DFT results

[GFN1-xTB (tight binding)] monoclinic Ga3AlP2As2 [No. 8], +1.5% uniaxial deformation along [001]: E_strained − E_unstrained = 1.347 meV atom⁻¹, longitudinal stress in uniaxial tension (+) or compression (−) = 1.303 GPa
[GGA-PBEsol] rhombohedral ordered Sn0.1Ge0.1Si0.8 [No. 160], +0.75% (0001) biaxial strain: E_strained − E_unstrained = 1.249 meV atom⁻¹, mean in-plane stress σ∥ (positive = tensile) = 1.239 GPa
[PET-OMat-S+D3(BJ) (machine-learned potential)] trigonal ordered Hg0.5Zn0.5S [No. 156], +1% uniaxial deformation along [11-20]: E_strained − E_unstrained = 0.398 meV atom⁻¹, longitudinal stress in uniaxial tension (+) or compression (−) = 0.549 GPa
[MACE-MPA-0 (machine-learned potential)] orthorhombic ordered Mg0.2Cd0.8Te [No. 44], +3.6% (010) biaxial strain: E_strained − E_unstrained = 16.81 meV atom⁻¹, mean in-plane stress σ∥ (positive = tensile) = 2.053 GPa
[PET-OMAD-S (machine-learned potential)] Ta2O5 [Pmmn], +1.5% uniaxial strain along [010] (remark: doubtful): E_strained − E_unstrained = 2.337 meV atom⁻¹, longitudinal stress in uniaxial tension (+) or compression (−) = 3.672 GPa
[Stillinger-Weber (force field)] trigonal cadmium sulfide [No. 156], +3% (0001) biaxial strain: E_strained − E_unstrained = 18.34 meV atom⁻¹, mean in-plane stress σ∥ (positive = tensile) = 3.785 GPa
[SevenNet-l3i5 (machine-learned potential)] rhombohedral ordered Mg0.2Zn0.8O [No. 166], applied [0001]–[11-20] shear of +2.25%: E_strained − E_unstrained = 0.860 meV atom⁻¹, shear stress = 1.216 GPa
[PET-OMat-S (machine-learned potential)] α-quartz silica, -0.5% (0001) biaxial strain: E_strained − E_unstrained = 0.201 meV atom⁻¹, mean in-plane stress σ∥ (positive = tensile) = -0.480 GPa